Simulation summary

[ωB97X-D3(BJ)] the gas-phase protolysis Ni(OH)Cl + H2O → Ni(OH)2 + HCl: length of the reacting Ni–Cl bond in the first reactant = 2.08 angstrom, Ni–Cl Mayer bond order in the first reactant (reacting bond) = 1.08, Hirshfeld partial charge on the Ni atom of the first reactant = 0.44 e, second reactant's reacting H–O bond length = 0.96 angstrom, Mayer bond order in reactant 2 of the H–O bond involved in the reaction = 1.00
[ωB97X-D3(BJ)] the reactant complex of the gas-phase protolysis Ni(CH3O)Cl + CH3OH → Ni(CH3O)2 + HCl, triplet: length of the Ni–Cl bond that is cleaved in the reaction = 2.14 angstrom, Ni–Cl Mayer BO (bond cleaved in the reaction) = 0.94, length of the H–O bond that is cleaved in the reaction = 0.97 angstrom, H–O Mayer BO (bond cleaved in the reaction) = 0.95, r(Ni–O) for the bond made in the reaction = 2.06 angstrom, Ni-O MBO (bond formed on reaction) = 0.32
[ωB97X-D3(BJ)] gas-phase ligand exchange NiH(tmeda)Cl + AlH3 → NiH2(tmeda) + AlH2Cl, tmeda: tetramethylethylenediamine (remark: a ground state's spin is unsure): length of the reacting Ni–Cl bond in the first reactant = 2.23 angstrom, Ni–Cl Mayer bond order in the first reactant (reacting bond) = 0.76, Hirshfeld partial charge on the Ni atom of the first reactant = 0.18 e
[ωB97X-D3(BJ)] pre-reaction complex of the gas-phase ligand exchange NiCl₂ + SiH₂Cl₂ → NiHCl + SiHCl₃, triplet: length of the Ni–Cl bond that is cleaved in the reaction = 2.13 angstrom, Ni–Cl Mayer BO (bond cleaved in the reaction) = 0.93, length of the Si–H bond that is cleaved in the reaction = 1.47 angstrom, Si–H Mayer BO (bond cleaved in the reaction) = 0.95, r(Ni–H) for the bond made in the reaction = 3.75 angstrom, Ni-H MBO (bond formed on reaction) = 0.00